Hf6CuGa2 (P-62m) | r2SCAN | elastic constant (C11): 218 GPa | elastic constant (C12): 82.1 GPa | elastic constant (C13): 89.2 GPa | elastic constant (C33): 195 GPa | elastic constant (C44): 87.0 GPa
intermetallic BaSrNi (C2/m) | r²SCAN+rVV10 | field gradient Vzz (Ba): -5.27 ×10²¹ V/m² | field gradient's asymmetry (Ba): 0.31 | quadrupole coupling size (Ba): 30.1 MHz | highest NQR line (Ba): 15.3 MHz | field gradient Vzz (Sr): 4.62 ×10²¹ V/m² | field gradient's asymmetry (Sr): 0.53
intermetallic Ti$_{3}$Mn$_{2}$Al (P4/mmm) | r2SCAN | states at the Fermi level: 0.43 per eV per atom
intermetallic Nb$_{6}$Mo$_{2}$Ga (P$\bar{3}$m1) | r2SCAN | width of hyperbolic range: 0.00 eV | mean interband ε2 from 800 to 2500 nm: 75
Ca$_{3}$TeS$_{2}$ (P$\bar{3}$m1) | r²SCAN+rVV10 shifted to the HSE06 gap | refractive index at long wavelengths: 2.28 | electronic permittivity: 5.20 | refractive index at 589 nm: 2.41 | birefringence at long wavelengths: 0.004 | birefringence at 589 nm: 0.013 | onset of direct absorption at 1 per μm: 2.94 eV
lanthanum palladium silver germanide (La$_{2}$Pd$_{3}$AgGe$_{4}$) (P$\bar{4}$m2) | r2SCAN | width of hyperbolic range: 0.00 eV | mean interband ε2 from 800 to 2500 nm: 28
intermetallic Sr$_{2}$Pt$_{7}$Al$_{12}$ (P$\bar{6}$) | r2SCAN | reflectance (450 nm): 46 % | reflectance (550 nm): 53 % | reflectance (633 nm): 58 % | reflectance (650 nm): 58 %
intermetallic Sr$_{2}$NiIn$_{2}$ (C2/m) | r2SCAN | elastic constant (C11): 51.8 GPa | elastic constant (C12): 28.3 GPa | elastic constant (C13): 23.4 GPa | elastic constant (C22): 52.6 GPa | elastic constant (C23): 34.1 GPa | elastic constant (C33): 74.2 GPa
SrCaNi (P21/m) | r²SCAN+rVV10 | log moment slope with log volume: 3.72 | hydrostatic bulk modulus: 20.7 GPa
intermetallic LaY$_{2}$Ir$_{7}$Cu$_{2}$ (R$\bar{3}$m) | r2SCAN | states at Fermi level with spin-orbit coupling: 0.70 per eV per atom | cohesive energy with spin-orbit coupling: 6.04 eV/atom
Tl$_{3}$CeSb$_{2}$Te$_{6}$ (C2/m) | r²SCAN+rVV10 | largest spin moment within a sphere: 1.05 μB
Li$_{3}$GdI$_{2}$Br$_{4}$ (C2) | r²SCAN+rVV10 | energy above hull: 23 meV/atom | cohesive energy: 3.52 eV/atom | density: 4.42 g/cm³ | formation energy with spin-orbit coupling: -1.718 eV/atom
Tb10B2Br15 (P-1) | r²SCAN+rVV10 | mean Bader charge (Tb): 1.61 e | mean Bader charge (B): -2.39 e | mean Bader charge (Br): -0.75 e
ytterbium iron oxide (YbFe$_{2}$O$_{4}$) (C2/m) | r²SCAN+U | reflectance (450 nm): 13 % | reflectance (550 nm): 13 % | reflectance (633 nm): 14 % | reflectance (650 nm): 14 %
Pd5In (P-62m) | r2SCAN | mean Bader basin volume (Pd): 15.9 Å³ | mean Bader basin volume (In): 14.4 Å³
intermetallic ZrNi$_{6}$Ga$_{6}$ (Immm) | r2SCAN | states at the Fermi level per eV per atom of its element (Zr 4d): 0.99 | states at the Fermi level per eV per atom of its element (Ni 3d): 0.62 | states at the Fermi level per eV per atom of its element (Ga 4s): 0.034 | states at the Fermi level per eV per atom of its element (Ga 4p): 0.31